DFT-r2SCAN gives the (100) surface of beta-Ga2Se3 in Cc (remark: may be polar) a γ$_{surf}$ of 0.47 J/m^2.

DFT-r2SCAN predicts that the (10$\bar{1}$1) face of Nb$_{4}$SiC$_{3}$ MAX phase has a γ$_{surf}$ of 2.08 J/m^2.

DFT-r2SCAN gives the (10$\bar{1}$) face of Cs$_{3}$TlSb$_{2}$ in C2/m a γ$_{surf}$ of 0.12 J/m^2.

DFT-r2SCAN predicts that the (110) face of HfPdGe in F$\bar{4}$3m has a γ$_{surf}$ of 2.09 J/m^2.

r2SCAN+rVV10 predicts that the (01$\bar{1}$5) face of Co$_{2}$GaRh$_{3}$S$_{8}$ in R$\bar{3}$m (remark: may be polar) has a γ$_{surf}$ of 1.14 J/m^2.

DFT-PBEsol predicts that the (40-1) surface of BaAg9 in C2/m (remark: perhaps lowered by a distortion) has a γ$_{surf}$ of 0.66 J/m^2.

DFT-r2SCAN gives the (301) face of K$_{2}$Ge$_{2}$O$_{3}$ in I2$_{1}$3 (remark: may be polar) a γ$_{surf}$ of 0.58 J/m^2.

r2SCAN+rVV10 gives the (010) surface of P2S3 in Pnn2 a γ$_{surf}$ of 0.14 J/m^2.

DFT-r2SCAN predicts that the (110) face of Ca$_{3}$Sc$_{4}$O$_{8}$ in P4$_{3}$32 has a γ$_{surf}$ of 1.17 J/m^2.

r2SCAN+rVV10 predicts that the (11$\bar{2}$1) face of KZnAs in P$\bar{6}$m2 has a γ$_{surf}$ of 0.63 J/m^2.

r2SCAN+rVV10 predicts that the (100) face of Rb$_{2}$SnTe$_{4}$ in P2$_{1}$/m (remark: perhaps lowered by a distortion) has a γ$_{surf}$ of 0.15 J/m^2.

DFT-r2SCAN gives the (010) face of Zn$_{2}$HfTiN$_{4}$ in Pc a γ$_{surf}$ of 1.75 J/m^2.

DFT-r2SCAN gives the (210) face of Lu$_{5}$Zr$_{3}$Co$_{16}$ in P$\bar{4}$3m a γ$_{surf}$ of 2.07 J/m^2.

DFT-r2SCAN gives the (111) face of β-YF$_{3}$ a γ$_{surf}$ of 0.79 J/m^2.

DFT-r2SCAN gives the (20$\bar{1}$) face of Zn$_{3}$Te$_{2}$S in P2$_{1}$ a γ$_{surf}$ of 0.28 J/m^2.

r2SCAN+rVV10 predicts that the (102) face of SrZnO$_{2}$ in Pnma has a γ$_{surf}$ of 1.35 J/m^2.

DFT-r2SCAN gives the (111) surface of half-Heusler TiPtGe in F-43m a γ$_{surf}$ of 1.77 J/m^2.

r2SCAN+rVV10 predicts that the (001) surface of LiHgTaS4 in I-4 has a γ$_{surf}$ of 0.33 J/m^2.

DFT-r2SCAN predicts that the (11$\bar{2}$0) face of PON in R32 (remark: may be polar) has a γ$_{surf}$ of 1.28 J/m^2.

DFT-r2SCAN predicts that the (001) face of InGa$_{3}$Al$_{3}$ in I4mm has a γ$_{surf}$ of 0.29 J/m^2.

r2SCAN+rVV10 gives the (100) face of dry ice (CO$_{2}$) a γ$_{surf}$ of 0.14 J/m^2.

DFT-r2SCAN predicts that the (10$\bar{1}$2) face of WRe$_{2}$C$_{2}$ in P6$_{3}$/mmc has a γ$_{surf}$ of 3.84 J/m^2.

r2SCAN+rVV10 gives the (110) surface of orthorhombic BeSiN2 in Pna21 (remark: may be polar) a γ$_{surf}$ of 2.97 J/m^2.

DFT-r2SCAN predicts that the (010) face of ZnRuS$_{4}$ in P2$_{1}$/c has a γ$_{surf}$ of 0.71 J/m^2.